Computed values

tantalum vanadium nitride (TaVN) (P3m1), (11-20) slab, slab thickness = 6.0 Å | r2SCAN | electron work function 3.65 eV
Mg2Mn2Te3Se (Fmm2) | PBEsol (remark: not the ground state) | net spin moment 1.25 μB/atom
Pb3CdSeTe3 (Cm), (010) slab, slab thickness = 8.8 Å | LDA | conduction band minimum below the vacuum level 4.13 eV
magnesium zinc tungsten nitride (MgZn2WN4) (I-42m), (100) slab, slab thickness = 11.7 Å | PBEsol | IP 5.83 eV
hafnium telluride (Hf3Te2) (I4/mmm), substitutional vanadium impurity at the Hf site (10-fold site), 1 of 15 replaced | r²SCAN+D3(BJ) | substitution energy E_sub 0.82 eV
intermetallic PdAuIn2 (P4/mmm) | r2SCAN | average DOS within approximately ±0.2 eV of the Fermi level 0.256 states/eV per atom | average band velocity magnitude at EF 10.22 10⁵ m/s
WMoSiGe3 (Cm), (010) slab, slab thickness = 6.5 Å | r2SCAN | average DOS within approximately ±0.2 eV of the Fermi level 0.697 states/eV per atom
hexagonal diamond Si, Mn_Si defect, 1 of 72 replaced | vdW-DF-C09 | total spin magnetic moment of the cell 3.013 Bohr magnetons | largest on-site spin moment 3.140 Bohr magnetons
intermetallic Co2Al3 (R-3m) | MACE-MPA-0 (machine-learned potential) | ΔHf -0.23 eV/atom
rubidium strontium chloride (RbSrCl3) (Pnma) | PET-OMat-S (machine-learned potential) | ΔHf -2.46 eV/atom
Pt3AuAs8 (R-3), neutral As vacancy (next to 1 As, 1 Au and 2 Pt), 24-atom cell | r2SCAN | average DOS within approximately ±0.4 eV of the Fermi level 0.259 states/eV per atom
wurtzite MgSe (P63mc), Bi_Se defect, 1 of 36 replaced | r²SCAN+rVV10 | calculated largest Eg near the Fermi energy 1.798 eV | calculated occupied-unoccupied gap 0.000 eV [expt.: undoped MgSe (zinc blende, F-43m): band gap 4.05 eV (300 K)]